DFT results

OH-terminated α-cristobalite SiO$_2$(101) with 4.9 OH nm⁻² as single silanols, reaction In-O-H* + SiH3(NiPr2) → In-O-SiH3* + HNiPr2 (next cycle's ligand exchange; following O-H* + InMe3 → O-InMe2* + CH4 and then O-InMe2* + H2O → O-InMe(OH)* + CH4 and then O-InMe(OH)* + H2O → O-In(OH)2* + CH4; the grafted In is bonded to one O and one OH of the surface), 1.63 nm² cell | r²SCAN+rVV10 (remark: the starting surface has a lower form) | ΔZPE (adsorbed reactants → transition state) -0.07 eV | ΔE$_{ZPE}$ of the TS, referenced to infinitely separated reactants -0.05 eV | ΔE$_{ZPE}$ for reactant adsorption before reaction 0.02 eV